First-principles data

We ran PBEsol on BiI6InRb2 [R-3] ((11-20) in-plane biaxial strain of -3.6%) (remark: doubtful) and found that its mean electronic relative permittivity is 7.593 and its long-wavelength refractive index (mean over directions) is 2.756. When ClLaTe [P4/nmm] is calculated with PBEsol+D3(BJ), the calculated band gap is 0.42 eV. We ran PET-OMat-S (machine-learned potential) on InV2W [P4/mmm] (remark: without LO-TO splitting) and found that its highest zone-center phonon frequency is 267 cm-1. We ran HSE06 on ZrMoNbN3 [P3m1] and found that its volume is 10.7 Å³/atom. We ran r2SCAN on AgBC4N4 [P-43m] (-3% uniaxial strain along [001]) and found that its static dielectric constant is 3.1. We ran HISS on V4NiGa [Cmmm] (on the lattice of V4AuGa) (remark: doubtful: the cell isn't fully relaxed) and found that its calculated band gap is 0.00 eV. We ran HSE06 on AgYZn4 [F-43m] (remark: doubtful: it includes the strain energy of another functional's geometry) and found that its formation energy is -0.20 eV/atom. When C3NbZr2 [I4/mmm] is calculated with r2SCAN, the resistivity from phonons at 300 K (in the basal plane) is 28.12 μΩ cm, the resistivity from phonons at 300 K (along c) is 19.49 μΩ cm, the electron-phonon coupling constant λ is 0.615 and the electrons' mean free path at 300 K is 6.165 nm. We ran HSE06 on Heusler InPd2Ti and found that its bulk modulus is 157 GPa. We ran PBEsol on Al6GaSb7 [R3m] and found that its calculated band gap is 0.68 eV. When BaCa2S3 [Immm] is calculated with HSEsol, the calculated smallest direct gap is 3.221 eV, the hole mass (harmonic mean over directions) is 0.507 m_e, the shear modulus (Hill average) is 34.27 GPa, the Young's modulus (Hill average) is 85.41 GPa, the Poisson's ratio (Hill average) is 0.246 and the longitudinal speed of sound in a polycrystal is 5.494 km/s. We ran PBE0 on AuI4In [I-4] (with the lattice vectors of AgInI4) and found that its calculated band gap is 3.30 eV. When KTlH2Br4 [I422] is calculated with vdW-DF2, the hole mass (harmonic mean over directions) is 0.989 m_e. We ran r2SCAN on TiCu2Ga [Fm-3m] and found that its volume is 13.2 Å³/atom. We ran r2SCAN on Ba4BiZn5 [C2/m] and found that its density of states within about 0.4 eV of the Fermi level is 0.690 states/eV per atom, its shear modulus (Hill average) is 12.43 GPa, its Young's modulus (Hill average) is 32.30 GPa, its highest zone-centre vibration of the computed cell is 195.8 cm⁻¹, its Poisson's ratio (Hill average) is 0.299 and its longitudinal speed of sound in a polycrystal is 2.744 km/s. We ran HSE06 on Al2CuLi4Zn [Cmmm] and found that its formation energy is -0.11 eV/atom. We ran PBEsol on ZrNiSi [I4/mmm] and found that its formation energy is -0.91 eV/atom. We ran M06-2X on ordered Zn0.5Hg0.5S [Pmn21] ((001) in-plane biaxial strain of -1.5%) and found that its calculated smallest direct gap is 3.941 eV. We ran PBEsol on BIn2P3 [I-4m2] ((001) in-plane biaxial strain of -1.2%) and found that its energy relative to the unstrained cell is 2.442 meV/atom and its mean in-plane stress, positive in tension is -1.583 GPa. When L12-ordered CoNi3 is calculated with HSE06, the volume is 11.1 Å³/atom. We ran rVV10 on Bi3La3SeTe2Y3 [Cm] and found that its density of states within about 0.4 eV of the Fermi level is 0.506 states/eV per atom. When FeGaInMn [Pmmm] ((010) in-plane biaxial strain of -3%) is calculated with r2SCAN, the lattice constant a is 3.786 Å, the lattice constant b is 3.842 Å, the lattice constant c is 4.103 Å, the density is 8.216 g/cm³, the mean distance to the nearest neighbour is 2.697 Å and the shortest distance from In to its first shell of neighbours is 2.697 Å. When anti-CdI2-type dititanium oxide (strained +4.5% in shear between [11-20] and [1-100]) is calculated with GFN1-xTB (tight binding), the density of states within about 0.2 eV of the Fermi level is 2.266 states/eV per atom, the mean Fermi velocity is 0.795 10⁵ m/s, the energy relative to the unstrained cell is 5.085 meV/atom and the shear stress is 2.962 GPa. When CGe4Si3 [Pm] ((100) in-plane biaxial strain of -3.6%) is calculated with LDA, the density of states within about 0.2 eV of the Fermi level is 0.162 states/eV per atom.